First-principles data

Q: What does DFT (r2SCAN) give for an In atom (bonded to 5 O; 3.98 Å from the defect) at an O vacancy (charge +2; the missing O was bonded to 1 Ga and 2 Zn; nearest metals Zn at 1.9 Å, Zn at 2.0 Å, Ga at 2.2 Å, Zn at 3.3 Å and Ga at 3.5 Å) in reduced-density amorphous InGaZnO<sub>4</sub> (ρ = 5.24 g cm⁻³) (remark: not checked against measurements; a learned potential made the glass; without the cell's charged background, about 0.2 eV higher per unit of positive charge; with the core hole its sign may differ)?
A: The initial-state In 1s binding-energy shift (relative to its element's mean in the defect-free film) is 0.18 eV and the initial-state In 1s binding-energy shift (relative to the same atom without the defect) is 0.14 eV.